Simulation summary

Ni1 Pt1 Zr2 (space group Amm2) by PBEsol => isotropic aggregate VS 2.152 km s⁻¹, Debye temperature (elastic) 277.8 K
Pd3 Pt1 S4 (space group Fmmm) by PBEsol => isotropic aggregate VS 1.786 km s⁻¹, Debye temperature (elastic) 228.5 K
Ge1 Hf1 O8 Si1 Sn1 (space group Pmmm) by PBE => isotropic aggregate VS 3.915 km s⁻¹, Debye temperature (elastic) 585.2 K
Al1 O6 Sc3 (space group R3) by MACE-MPA-0 (machine-learned potential) => isotropic aggregate VS 4.816 km s⁻¹, Debye temperature (elastic) 717.4 K
Ca10 Cd1 O12 Zn1 (space group C2/m) by MACE-MPA-0 (machine-learned potential) => isotropic aggregate VS 3.936 km s⁻¹, Debye temperature (elastic) 544.1 K
luzonite AlGa3As4 (space group P-43m) by PET-OMat-S+D3(BJ) (machine-learned potential) => isotropic aggregate VS 2.860 km s⁻¹, Debye temperature (elastic) 333.1 K
Cd3 Hg1 S1 Se1 Te2 (space group Cm) by PET-OMat-S+D3(BJ) (machine-learned potential) => isotropic aggregate VS 1.473 km s⁻¹, Debye temperature (elastic) 157.6 K
Li1 Na1 Nb1 O6 Ta1 (space group R3) by PBEsol => isotropic aggregate VS 3.355 km s⁻¹, Debye temperature (elastic) 493.2 K